Simulation summary

non-crystalline Al$_{0.71}$Si$_{0.24}$Y$_{0.05}$O$_{1.62}$ was studied in r²SCAN (remark: a learned potential made the glass), where its formation energy equals -3.093 eV/atom.
non-crystalline AlBaBO$_{x}$N$_{y}$ (Al:Ba:B = 77:15:8, O:N = 65:35) was studied in r²SCAN (remark: a learned potential made the glass), where its static dielectric constant equals 9.848.
Within r²SCAN+rVV10, amorphous Si58B33Ti9 oxide (remark: a learned potential made the glass) is found to have a harmonic heat capacity (500 K) of 1.01 J/(g K) and a harmonic heat capacity (600 K) of 1.08 J/(g K).
non-crystalline As$_{12}$Sb$_{19}$Se$_{31}$Te$_{38}$ was studied in r²SCAN+rVV10 (remark: a learned potential made the glass; this method failed its lab check; its conductivities tend to be low), where its Allen-Feldman thermal conductivity (600 K) equals 0.146 W/(m K).
non-crystalline H$_{43}$N$_{17}$O$_{10}$Si$_{30}$ (2.040 g/cc) was studied in r²SCAN+rVV10 (remark: a learned potential made the glass), where its harmonic heat capacity (100 K) equals 0.295 J/(g K), its harmonic heat capacity (150 K) equals 0.461 J/(g K), its harmonic heat capacity (200 K) equals 0.618 J/(g K), its harmonic heat capacity (250 K) equals 0.768 J/(g K), its harmonic heat capacity (300 K) equals 0.903 J/(g K) and its harmonic heat capacity (400 K) equals 1.12 J/(g K).
Within r²SCAN, non-crystalline In$_{0.47}$Ga$_{0.37}$Zn$_{0.16}$O$_{1.42}$ (remark: a learned potential made the glass) is found to have a static dielectric constant of 13.953.
Within r²SCAN+rVV10, non-crystalline Ge$_{38}$Si$_{27}$Te$_{35}$ (remark: a learned potential made the glass) is found to have a harmonic heat capacity (100 K) of 0.194 J/(g K), a harmonic heat capacity (150 K) of 0.238 J/(g K), a harmonic heat capacity (200 K) of 0.263 J/(g K), a harmonic heat capacity (250 K) of 0.278 J/(g K), a harmonic heat capacity (300 K) of 0.287 J/(g K) and a harmonic heat capacity (400 K) of 0.297 J/(g K).
non-crystalline Sn$_{0.8}$Zn$_{0.2}$O$_{1.8}$ was studied in r²SCAN with HSE06's shift (remark: a learned potential made the glass), where its refractive index at 633 nm equals 2.086.
Within r²SCAN+rVV10, amorphous Ge6S50Te44 (remark: a learned potential made the glass) is found to have a harmonic heat capacity (500 K) of 0.317 J/(g K) and a harmonic heat capacity (600 K) of 0.320 J/(g K).
Within r²SCAN+rVV10, non-crystalline Ag$_{19}$Ge$_{30}$Te$_{51}$ (remark: a learned potential made the glass) is found to have a harmonic heat capacity (500 K) of 0.230 J/(g K) and a harmonic heat capacity (600 K) of 0.231 J/(g K).
amorphous As50Sb12Sn8Te30 was studied in r²SCAN+rVV10 (remark: a learned potential made the glass), where its density equals 5.55 g/cm³.
Within r²SCAN+rVV10, non-crystalline Ta$_{0.4}$Si$_{0.39}$Hf$_{0.21}$O$_{2.2}$ (remark: a learned potential made the glass; this method failed its lab check; its conductivities tend to be low) is found to have a Allen-Feldman thermal conductivity (100 K) of 0.325 W/(m K), a Allen-Feldman thermal conductivity (150 K) of 0.428 W/(m K), a Allen-Feldman thermal conductivity (200 K) of 0.502 W/(m K), a Allen-Feldman thermal conductivity (250 K) of 0.557 W/(m K), a Allen-Feldman thermal conductivity (400 K) of 0.659 W/(m K) and a Allen-Feldman thermal conductivity (500 K) of 0.696 W/(m K).